Simulation summary

HgIn4P4S (I-4), Zn on In's site
functional: r2SCAN, against HSE06's band edges
donor depth below E$_{c}$: 0.96 eV
acceptor level position above E$_{v}$: 0.04 eV
depth ΔE of the deepest defect level from the closer of E$_{c}$ and E$_{v}$: 0.04 eV